DFT results

Ta3Fe2Si (C2/m, monoclinic)
functional: r²SCAN
remark: the magnetic order is undecided
net magnetization: 0.0 μ_B/atom

Ti6CrFe5N2 (P4mm, tetragonal)
functional: r²SCAN
remark: the magnetic order is undecided
net magnetization: 0.0 μ_B/atom

Ta4MnFe2Co3Si2 (Amm2)
functional: r²SCAN
remark: the magnetic order is undecided
net magnetization: 0.0 μ_B/atom

Mn2Au (I4/mmm, tetragonal)
functional: OFR2
net magnetization: 0.0 μ_B/atom

NiCuSi2 (Cmm2, orthorhombic)
functional: r²SCAN
net magnetization: 0.0 μ_B/atom

Mn4Si3 (R-3)
functional: r²SCAN
net magnetization: 1.4 μ_B/atom

LaVS4 (P-1, triclinic)
functional: r²SCAN+rVV10
remark: the magnetic order is undecided
net magnetization: 0.2 μ_B/atom

CaSc5V3 (P63/mcm, hexagonal)
functional: r²SCAN
net magnetization: 0.0 μ_B/atom